First-principles data

r2SCAN on HSE06 geometries gives the $\mathrm{F_{O}}$-$\mathrm{Sc_{Hf}}$ associate in monoclinic HfO$_{2}$ (charge +1, spin 1/2, on the O site with 3 Hf at a mean 2.08 Å, about C1 symmetry, nucleus: Hf with 7 O at 2.04 to 2.23 Å, 2.17 Å from the atom with the most spin) (remark: the isotropic part lacks core polarization) an isotropic hyperfine coupling constant of ¹⁷⁷Hf of -16.8 MHz and a dipolar ¹⁷⁷Hf hyperfine coupling constant T (A∥ = a$_{iso}$ + 2T) of -0.60 MHz.